Formula; Case; Theory; Remark; Result
amorphous SiO₂ with Si-CH₃ at a density of 4.1 nm⁻²; one impact of a neutral 25 eV Ar atom, incident along the normal, on a line that passes 0.98 Å from H 1.2 Å above the top and 1.54 Å from H 1.4 Å above the top, slab temperature 0 K, depth below the host's uppermost atom (above it counts as negative); r2SCAN molecular dynamics; "the total energy wasn't well conserved; one trajectory, not a mean; a learned potential made the glass"; "potential energy change at 1.2 fs 0.00 eV; potential energy change at 7.1 fs 0.24 eV; potential energy change at 13.1 fs 1.59 eV; potential energy change at 19.4 fs 4.50 eV; potential energy change at 26.3 fs 7.68 eV; potential energy change at 34.9 fs 7.93 eV"
initially adsorbate-free W(110) slab with H added at an areal density of 21.2 nm⁻²; recoil ejection of H from the surface, PKA: outermost H with 2 H–W bonds to the surface, E_PKA = 2.985 eV, direction: outward normal, cell: 0.85 nm², temperature: 0 K, one trajectory; r2SCAN molecular dynamics; -; "potential energy change at 2.34 fs 0.69 eV; potential energy change at 5.26 fs 1.79 eV; potential energy change at 9.69 fs 2.52 eV; potential energy change at 16.59 fs 2.71 eV; potential energy change at 24.11 fs 2.74 eV"